LAK gives Hf2Ga [I4/mcm] a density of states within about 0.4 eV of the Fermi level of 0.851 states/eV per atom.
PBEsol gives Ti2Ni3CuGa2 [P3m1] a density of states within about 0.4 eV of the Fermi level of 0.598 states/eV per atom.
AM05 gives GeNi₂Sr [R-3m, rhombohedral] a density of states within about 0.4 eV of the Fermi level of 0.633 states/eV per atom.
r2SCAN gives Al₂Cu₂Rh [P4/n, tetragonal] (superlattice with 2/2 periodicity) a density of states within about 0.4 eV of the Fermi level of 0.358 states/eV per atom.
vdW-DF-cx gives Al₂CrMnV₄ [P-4m2, tetragonal] (superlattice with 1/1 periodicity) a density of states within about 0.4 eV of the Fermi level of 1.136 states/eV per atom.
optB88-vdW gives MnP-type GePd a density of states within about 0.4 eV of the Fermi level of 0.302 states/eV per atom.
OFR2 gives Pt2Cu3Au3 [P2/c] (2 + 2 superlattice) a density of states within about 0.4 eV of the Fermi level of 0.399 states/eV per atom.
HISS+SOC predicts that YNiPtB2C [Cmme] (1 + 1 superlattice) has a density of states within about 0.4 eV of the Fermi level of 0.285 states/eV per atom.